Calculated properties

1. As2AuSb (#160): r2SCAN field gradient Vzz (Sb) -3.40 ×10²¹ V/m², field gradient's asymmetry (Sb) 0.00, quadrupole coupling size (Sb) 44.6 MHz, highest NQR line (Sb) 13.4 MHz
2. Ag3Br12Ca4Cs (#204): r2SCAN+rVV10 field gradient Vzz (Cs) 0.00 ×10²¹ V/m², field gradient Vzz (Ag) 13.9 ×10²¹ V/m², field gradient's asymmetry (Ag) 0.05, field gradient Vzz (Ca) 0.28 ×10²¹ V/m², field gradient's asymmetry (Ca) 0.00, quadrupole coupling size (Ca) 0.272 MHz
3. In3IrLa8 (#186): r2SCAN field gradient Vzz (In) -4.15 ×10²¹ V/m², field gradient's asymmetry (In) 0.43, quadrupole coupling size (In) 77.4 MHz, highest NQR line (In) 12.7 MHz
4. Na2O10Sm2Ti3 (#139): r2SCAN field gradient Vzz (Na) -0.63 ×10²¹ V/m², field gradient's asymmetry (Na) 0.00, quadrupole coupling size (Na) 1.59 MHz, highest NQR line (Na) 0.795 MHz
5. Ti3Rh2Sn3 (P-62m): r2SCAN field gradient Vzz (Sn) -13.6 ×10²¹ V/m², field gradient's asymmetry (Sn) 0.30
6. Ba2Bi5In2 (#123): r2SCAN+rVV10 field gradient Vzz (In) -6.07 ×10²¹ V/m², field gradient's asymmetry (In) 0.00, quadrupole coupling size (In) 113 MHz, highest NQR line (In) 18.9 MHz
7. Fr2GeS4 (#12): r2SCAN+rVV10 field gradient Vzz (Ge) -10.7 ×10²¹ V/m², field gradient's asymmetry (Ge) 0.35, quadrupole coupling size (Ge) 50.6 MHz, highest NQR line (Ge) 8.34 MHz
8. BaO4SrZr (#107): r2SCAN field gradient Vzz (Ba) -9.89 ×10²¹ V/m², field gradient's asymmetry (Ba) 0.00, quadrupole coupling size (Ba) 56.5 MHz, highest NQR line (Ba) 28.2 MHz, field gradient Vzz (Sr) -5.40 ×10²¹ V/m², field gradient's asymmetry (Sr) 0.00
9. B2CoO16S4 (#14): r2SCAN+U field gradient Vzz (Co) 8.30 ×10²¹ V/m², field gradient's asymmetry (Co) 0.60, quadrupole coupling size (Co) 84.3 MHz, highest NQR line (Co) 17.4 MHz, field gradient Vzz (B) 0.48 ×10²¹ V/m², field gradient's asymmetry (B) 0.57
10. C4H7AsO2S2 (#43): r2SCAN+rVV10 field gradient Vzz (As) -26.5 ×10²¹ V/m², field gradient's asymmetry (As) 0.62, quadrupole coupling size (As) 199 MHz, highest NQR line (As) 106 MHz
11. CaInTe2 (P4/mmm): r2SCAN+rVV10 field gradient Vzz (Ca) 0.80 ×10²¹ V/m², field gradient's asymmetry (Ca) 0.00, quadrupole coupling size (Ca) 0.789 MHz, highest NQR line (Ca) 0.169 MHz, field gradient Vzz (In) 1.94 ×10²¹ V/m², field gradient's asymmetry (In) 0.00
12. tin(II) hydroxide chloride (#12): r2SCAN+rVV10 field gradient Vzz (H) 4.09 ×10²¹ V/m², field gradient's asymmetry (H) 0.03, quadrupole coupling size (H) 0.283 MHz, highest NQR line (H) 0.214 MHz, field gradient Vzz (Cl) -6.53 ×10²¹ V/m², field gradient's asymmetry (Cl) 0.26
13. AgTe3Y4 (#65): r2SCAN+rVV10 field gradient Vzz (Ag) 8.14 ×10²¹ V/m², field gradient's asymmetry (Ag) 0.45
14. ordered ZrSe0.5S1.5 (#12): r2SCAN+rVV10 field gradient Vzz (Se) -0.98 ×10²¹ V/m², field gradient's asymmetry (Se) 0.83
15. Cl2CuF2K2 (#64): r2SCAN+U field gradient Vzz (F) 10.7 ×10²¹ V/m², field gradient's asymmetry (F) 0.28
16. BiCuMg (#186): r2SCAN field gradient Vzz (Mg) 0.98 ×10²¹ V/m², field gradient's asymmetry (Mg) 0.00, quadrupole coupling size (Mg) 4.72 MHz, highest NQR line (Mg) 1.42 MHz, field gradient Vzz (Cu) -0.37 ×10²¹ V/m², field gradient's asymmetry (Cu) 0.00
17. ordered Ca4Sb2.5P0.5 (#82): r2SCAN+rVV10 field gradient Vzz (P) 2.10 ×10²¹ V/m², field gradient's asymmetry (P) 0.00
18. CsNpSe3Sn (#11): r2SCAN+rVV10 field gradient Vzz (Cs) -6.78 ×10²¹ V/m², field gradient's asymmetry (Cs) 0.34, quadrupole coupling size (Cs) 0.562 MHz, highest NQR line (Cs) 0.119 MHz, field gradient Vzz (Sn) -11.4 ×10²¹ V/m², field gradient's asymmetry (Sn) 0.18
19. Zr3Pd2 (P4/mbm): r2SCAN field gradient Vzz (Pd) 12.5 ×10²¹ V/m², field gradient's asymmetry (Pd) 0.01, quadrupole coupling size (Pd) 200 MHz, highest NQR line (Pd) 59.9 MHz
20. C17H14N4S (#4): r2SCAN+rVV10 field gradient Vzz (S) 20.8 ×10²¹ V/m², field gradient's asymmetry (S) 0.77, quadrupole coupling size (S) 34.9 MHz, highest NQR line (S) 19.1 MHz
21. T-lanthanum copper oxide (#139): r2SCAN field gradient Vzz (La) -18.3 ×10²¹ V/m², field gradient's asymmetry (La) 0.00, quadrupole coupling size (La) 91.3 MHz, highest NQR line (La) 19.6 MHz, field gradient Vzz (Cu) -8.97 ×10²¹ V/m², field gradient's asymmetry (Cu) 0.00
22. NbPd2Pt2 (C2/m): r2SCAN field gradient Vzz (Nb) 3.17 ×10²¹ V/m², field gradient's asymmetry (Nb) 0.94, quadrupole coupling size (Nb) 24.5 MHz, highest NQR line (Nb) 3.78 MHz, field gradient Vzz (Pd) -3.35 ×10²¹ V/m², field gradient's asymmetry (Pd) 0.68
23. NbPt2Se3 (#11): r2SCAN+rVV10 field gradient Vzz (Nb) -7.77 ×10²¹ V/m², field gradient's asymmetry (Nb) 0.25, quadrupole coupling size (Nb) 60.2 MHz, highest NQR line (Nb) 9.97 MHz
24. MnO4Yb (#141): r2SCAN+U field gradient Vzz (Mn) -3.02 ×10²¹ V/m², field gradient's asymmetry (Mn) 0.00, quadrupole coupling size (Mn) 24.1 MHz, highest NQR line (Mn) 7.23 MHz, field gradient Vzz (O) 7.90 ×10²¹ V/m², field gradient's asymmetry (O) 0.25
25. La3Mg2Al7 (R-3m): r2SCAN field gradient Vzz (Mg) -0.56 ×10²¹ V/m², field gradient's asymmetry (Mg) 0.00, quadrupole coupling size (Mg) 2.69 MHz, highest NQR line (Mg) 0.806 MHz
26. SbSe3Y (#148): r2SCAN+rVV10 field gradient Vzz (Se) -16.4 ×10²¹ V/m², field gradient's asymmetry (Se) 0.43
27. TiTaAuC (R3m): r2SCAN field gradient Vzz (Ti) 0.99 ×10²¹ V/m², field gradient's asymmetry (Ti) 0.00, quadrupole coupling size (Ti) 5.92 MHz, highest NQR line (Ti) 1.27 MHz, field gradient Vzz (Ta) 12.5 ×10²¹ V/m², field gradient's asymmetry (Ta) 0.00
28. BeLi2S4Si (#82): r2SCAN field gradient Vzz (S) 11.6 ×10²¹ V/m², field gradient's asymmetry (S) 0.44, quadrupole coupling size (S) 19.4 MHz, highest NQR line (S) 10.0 MHz
29. LaCu2AlS4 (I222): r2SCAN field gradient Vzz (La) 3.77 ×10²¹ V/m², field gradient's asymmetry (La) 0.51, quadrupole coupling size (La) 18.8 MHz, highest NQR line (La) 3.92 MHz, field gradient Vzz (Cu) -7.71 ×10²¹ V/m², field gradient's asymmetry (Cu) 0.59
30. Pt3RhZn4 (#123): r2SCAN field gradient Vzz (Zn) -0.26 ×10²¹ V/m², field gradient's asymmetry (Zn) 0.38, quadrupole coupling size (Zn) 0.773 MHz, highest NQR line (Zn) 0.226 MHz
31. FeCoIr2Be2Si2 (P-4m2): r2SCAN field gradient Vzz (Fe) -0.07 ×10²¹ V/m², field gradient's asymmetry (Fe) 0.00, field gradient Vzz (Co) 0.52 ×10²¹ V/m², field gradient's asymmetry (Co) 0.00, quadrupole coupling size (Co) 5.25 MHz, highest NQR line (Co) 1.12 MHz
32. AlPSe (#11): r2SCAN+rVV10 field gradient Vzz (Al) -2.92 ×10²¹ V/m², field gradient's asymmetry (Al) 0.23, quadrupole coupling size (Al) 10.4 MHz, highest NQR line (Al) 3.07 MHz, field gradient Vzz (P) -10.6 ×10²¹ V/m², field gradient's asymmetry (P) 0.67